{"compound": "CH6N2OS", "space_group": "P2_1/c, monoclinic", "method": "r²SCAN+rVV10", "2p orbital population per C atom (occupied states)": 1.9, "centre of gravity of the occupied C 2p states with respect to the top of the valence band [eV]": -5.79, "1s orbital population per H atom (occupied states)": 0.4, "centre of gravity of the occupied H 1s states with respect to the top of the valence band [eV]": -7.64, "2p orbital population per O atom (occupied states)": 5.0, "centre of gravity of the occupied O 2p states with respect to the top of the valence band [eV]": -4.35}
{"compound": "La4C2S", "space_group": "R-3m", "method": "r²SCAN+rVV10", "5d orbital population per La atom (occupied states)": 1.9, "4f orbital population per La atom (occupied states)": 0.2, "occupied La 4f band center relative to the Fermi level [eV]": -1.93, "2p orbital population per C atom (occupied states)": 3.2, "occupied C 2p band center relative to the Fermi level [eV]": -1.58, "3p orbital population per S atom (occupied states)": 4.6}
{"compound": "Sr2In7Sn", "space_group": "P-4m2", "method": "r²SCAN", "5s orbital population per In atom (occupied states)": 1.1, "occupied In 5s band center relative to the Fermi level [eV]": -5.94, "5p orbital population per In atom (occupied states)": 2.3, "occupied In 5p band center relative to the Fermi level [eV]": -3.16, "5s orbital population per Sn atom (occupied states)": 1.5, "occupied Sn 5s band center relative to the Fermi level [eV]": -7.24}
{"compound": "UP2S7", "space_group": "Fddd, orthorhombic", "method": "r²SCAN+rVV10", "6d orbital population per U atom (occupied states)": 2.3, "5f orbital population per U atom (occupied states)": 2.8, "centre of gravity of the occupied U 5f states with respect to the top of the valence band [eV]": -0.74, "3p orbital population per P atom (occupied states)": 2.8, "3p orbital population per S atom (occupied states)": 4.4, "centre of gravity of the occupied S 3p states with respect to the top of the valence band [eV]": -2.94}
{"compound": "PdZn11In", "space_group": "C2/m, monoclinic", "method": "r²SCAN", "4d orbital population per Pd atom (occupied states)": 9.6, "occupied Pd 4d band center relative to the Fermi level [eV]": -3.76, "3d orbital population per Zn atom (occupied states)": 10, "occupied Zn 3d band center relative to the Fermi level [eV]": -7.91, "5s orbital population per In atom (occupied states)": 1.7, "occupied In 5s band center relative to the Fermi level [eV]": -5.07}
{"compound": "Zr2Be17", "space_group": "R-3m, rhombohedral", "method": "r²SCAN", "4d orbital population per Zr atom (occupied states)": 2.9, "occupied Zr 4d band center relative to the Fermi level [eV]": -2.24}
{"compound": "LaInSn2Cl8", "space_group": "P-1, triclinic", "method": "r²SCAN+rVV10", "5d orbital population per La atom (occupied states)": 1.5, "4f orbital population per La atom (occupied states)": 0.2, "centre of gravity of the occupied La 4f states with respect to the top of the valence band [eV]": -2.30, "5s orbital population per In atom (occupied states)": 1.9, "centre of gravity of the occupied In 5s states with respect to the top of the valence band [eV]": -1.85, "5p orbital population per In atom (occupied states)": 0.7}
{"compound": "Cu3MnSe4", "space_group": "P-43m, cubic", "method": "r²SCAN", "3d orbital population per Cu atom (occupied states)": 9.6, "occupied Cu 3d band center relative to the Fermi level [eV]": -2.61, "3d orbital population per Mn atom (occupied states)": 5.6, "occupied Mn 3d band center relative to the Fermi level [eV]": -2.90, "4p orbital population per Se atom (occupied states)": 4.7, "occupied Se 4p band center relative to the Fermi level [eV]": -3.40}
{"compound": "Ba3Pt4Ge4", "space_group": "Immm, orthorhombic", "method": "r²SCAN", "4p orbital population per Ge atom (occupied states)": 3.1, "occupied Ge 4p band center relative to the Fermi level [eV]": -3.12}
{"compound": "copper monofluorophosphate", "space_group": "P-1, triclinic", "method": "r²SCAN", "2p orbital population per F atom (occupied states)": 5.5, "centre of gravity of the occupied F 2p states with respect to the top of the valence band [eV]": -5.54}
{"compound": "Sr2Ni8P", "space_group": "Amm2, orthorhombic", "method": "r²SCAN", "3d orbital population per Ni atom (occupied states)": 8.9, "occupied Ni 3d band center relative to the Fermi level [eV]": -1.79, "3p orbital population per P atom (occupied states)": 4.0, "occupied P 3p band center relative to the Fermi level [eV]": -4.63}
{"compound": "RbYbZrF7", "space_group": "Cmcm, orthorhombic", "method": "r²SCAN", "4d orbital population per Zr atom (occupied states)": 1.5, "centre of gravity of the occupied Zr 4d states with respect to the top of the valence band [eV]": -9.40, "2p orbital population per F atom (occupied states)": 5.6, "centre of gravity of the occupied F 2p states with respect to the top of the valence band [eV]": -8.43}
{"compound": "ZnMnCr4Se8", "space_group": "F-43m, cubic", "method": "r²SCAN", "4p orbital population per Se atom (occupied states)": 4.8, "centre of gravity of the occupied Se 4p states with respect to the top of the valence band [eV]": -3.06}
{"compound": "YSc2", "space_group": "Cmcm, orthorhombic", "method": "r²SCAN", "4d orbital population per Y atom (occupied states)": 2.3, "occupied Y 4d band center relative to the Fermi level [eV]": -1.09, "3d orbital population per Sc atom (occupied states)": 1.7, "occupied Sc 3d band center relative to the Fermi level [eV]": -0.89}
{"compound": "La2SbO", "space_group": "P4/nmm", "method": "r²SCAN+rVV10", "5d orbital population per La atom (occupied states)": 1.8, "occupied La 5d band center relative to the Fermi level [eV]": -3.20, "4f orbital population per La atom (occupied states)": 0.2, "occupied La 4f band center relative to the Fermi level [eV]": -3.26, "5s orbital population per Sb atom (occupied states)": 1.5, "occupied Sb 5s band center relative to the Fermi level [eV]": -9.47}
{"compound": "AcInSe3", "space_group": "C2/m, monoclinic", "method": "r²SCAN+rVV10", "4p orbital population per Se atom (occupied states)": 4.6, "centre of gravity of the occupied Se 4p states with respect to the top of the valence band [eV]": -1.95}
{"compound": "Pd2Cu4Au3", "space_group": "C2/m", "method": "r²SCAN", "4d orbital population per Pd atom (occupied states)": 9.5, "occupied Pd 4d band center relative to the Fermi level [eV]": -2.62, "3d orbital population per Cu atom (occupied states)": 9.8, "occupied Cu 3d band center relative to the Fermi level [eV]": -2.38, "5d orbital population per Au atom (occupied states)": 9.7, "occupied Au 5d band center relative to the Fermi level [eV]": -4.70}
{"compound": "LaYInGa", "space_group": "F-43m, cubic", "method": "r²SCAN", "5d orbital population per La atom (occupied states)": 2.4, "occupied La 5d band center relative to the Fermi level [eV]": -2.13, "4f orbital population per La atom (occupied states)": 0.2, "occupied La 4f band center relative to the Fermi level [eV]": -1.06, "4d orbital population per Y atom (occupied states)": 1.9, "occupied Y 4d band center relative to the Fermi level [eV]": -1.84}
{"compound": "Sr2Ag2BiSb", "space_group": "P-6m2", "method": "r²SCAN+rVV10", "4d orbital population per Ag atom (occupied states)": 9.9, "occupied Ag 4d band center relative to the Fermi level [eV]": -5.51, "6s orbital population per Bi atom (occupied states)": 1.8, "occupied Bi 6s band center relative to the Fermi level [eV]": -11.48, "6p orbital population per Bi atom (occupied states)": 4.6, "occupied Bi 6p band center relative to the Fermi level [eV]": -2.62}
{"compound": "ilmenite nickel(II) titanate", "space_group": "R-3, rhombohedral", "method": "r²SCAN+U", "3d orbital population per Ni atom (occupied states)": 8.2, "centre of gravity of the occupied Ni 3d states with respect to the top of the valence band [eV]": -2.41, "3d orbital population per Ti atom (occupied states)": 1.9, "centre of gravity of the occupied Ti 3d states with respect to the top of the valence band [eV]": -3.26, "2p orbital population per O atom (occupied states)": 5.0, "centre of gravity of the occupied O 2p states with respect to the top of the valence band [eV]": -2.73}
{"compound": "Ca3Rh6Si5", "space_group": "Pmmn", "method": "r²SCAN", "4d orbital population per Rh atom (occupied states)": 8.5, "occupied Rh 4d band center relative to the Fermi level [eV]": -3.04, "3p orbital population per Si atom (occupied states)": 2.9, "occupied Si 3p band center relative to the Fermi level [eV]": -3.55}
{"compound": "HoAuIn", "space_group": "P-62m, hexagonal", "method": "r²SCAN", "5d orbital population per Ho atom (occupied states)": 2.1, "occupied Ho 5d band center relative to the Fermi level [eV]": -2.64, "5d orbital population per Au atom (occupied states)": 9.5, "occupied Au 5d band center relative to the Fermi level [eV]": -5.34, "5s orbital population per In atom (occupied states)": 1.2, "occupied In 5s band center relative to the Fermi level [eV]": -6.12}
{"compound": "Zr2CuAl", "space_group": "Amm2, orthorhombic", "method": "r²SCAN", "4d orbital population per Zr atom (occupied states)": 3.1, "occupied Zr 4d band center relative to the Fermi level [eV]": -1.51, "3d orbital population per Cu atom (occupied states)": 9.6, "occupied Cu 3d band center relative to the Fermi level [eV]": -3.36, "3p orbital population per Al atom (occupied states)": 2.5, "occupied Al 3p band center relative to the Fermi level [eV]": -2.26}
{"compound": "C4H6DyFO6", "space_group": "C2/m", "method": "r²SCAN+rVV10", "5d orbital population per Dy atom (occupied states)": 1.1, "centre of gravity of the occupied Dy 5d states with respect to the top of the valence band [eV]": -3.62, "1s orbital population per H atom (occupied states)": 0.6, "centre of gravity of the occupied H 1s states with respect to the top of the valence band [eV]": -5.20, "2p orbital population per C atom (occupied states)": 2.3, "centre of gravity of the occupied C 2p states with respect to the top of the valence band [eV]": -5.23}